First-principles data

| Compound | System | Method | Remark | Result |
|---|---|---|---|---|
| InP (110) surface, no adsorbates | etch step *PH2 + *PH → *P + PH3(g) (PH3 forming from PH2 and a neighbouring PH; once the site has reacted with 3 HF), 1.47 nm² surface cell | ωB97M-V//r2SCAN+rVV10 | not checked against measurements; a higher saddle may lie on the way; the initial surface may have a lower form; the reference surface relaxed to a lower form; the saddle covers only a later part of the step | barrier height 1.59 eV |
| HfOF2 in the amorphous phase | ligand transfer F* + SiHCl(CH3)2 → Cl* + SiHF(CH3)2, which hands Cl to a top Hf atom (originally bonded to 6 F), 1.39 nm² surface cell | rev-vdW-DF2//r2SCAN+rVV10 | r2SCAN+rVV10 missed its lab check on barriers; a higher saddle may lie on the way; one site of one small amorphous model; the barrier may be largely the molecule's release from another site | activation energy Ea, referenced to the adsorbed state 0.90 eV; ETS relative to the separated reactants 0.16 eV; reverse barrier from the adsorbed products 0.78 eV |
| α-cristobalite SiO2(101) with 4.9 ≡Si-OH per nm² (one OH per surface Si bearing it) | etch step (*O)SiF3 + HF(g) + HF(g) → *OH + HF(g) + SiF4(g) (HF breaking the last Si-O back bond, with a second HF as the proton's relay; once the site has reacted with 2 HF), 1.63 nm² surface cell | RPBE//r2SCAN+rVV10 | r2SCAN+rVV10 missed its lab check on barriers; a higher saddle may lie on the way; the saddle covers only a later part of the step | activation energy Ea, referenced to the adsorbed state 2.09 eV; ETS relative to the separated reactants 1.40 eV |
| bare Ge(100), with buckled dimers (p(2×2)) | reaction Ta(NMe2)5 → Ta(NMe2)4* + NMe2* (dissociative adsorption), 1.28 nm² cell | HSE06-D3(BJ)//r2SCAN+rVV10 | r2SCAN+rVV10 missed its lab check on barriers | Ea (relative to the adsorbed state) 0.48 eV; TS energy vs. separated reactants -1.04 eV; ΔE‡_rev 1.15 eV; overall kinetic barrier (largest cumulative energy climb between any state and a later one) 0.48 eV |